In experiments on InSb (F-43m), the work function is 4.77 eV (300 K, photoelectric emission). r2SCAN+D3(BJ) gives the (010) facet of InSb [Pmmn] (12.2 Å slab) an E_vac − E_F of 4.37 eV.
In the lab, Ir (Fm-3m) shows a work function of 5.67 eV (one particular crystal face). PBE gives the (11-20) surface of hcp Ir [P63/mmc] (4.1 Å film) an E_vac − E_F of 5.04 eV.
PBE predicts that the (100) facet of LaNiBN [P4/nmm] (3.7 Å slab) has an E_vac − E_F of 2.72 eV.
PBEsol predicts that the (100) facet of HfTiSi₂ [Pmn2₁] (5.5 Å slab) has an E_vac − E_F of 4.01 eV.
When Cd (hexagonal close-packed, P63/mmc) is measured, the work function is 4.07 eV (photoelectric). PW91 gives the (111) facet of fcc Cd (7.6 Å slab) an E_vac − E_F of 4.09 eV.
r2SCAN gives the (100) facet of LuNi₂B₂C [I4/mmm] (3.5 Å slab) an E_vac − E_F of 4.58 eV.
PBE+D3(BJ) predicts that a sheet of TaSeS [R3m] (2 layers) (remark: doubtful) has an E_vac − E_F of 4.58 eV.
In experiments on HfN (Fm-3m), the work function is 3.7 eV. BLYP gives the (101̄0) facet of HfN [P6₃/mmc] (10.8 Å slab) an E_vac − E_F of 3.56 eV.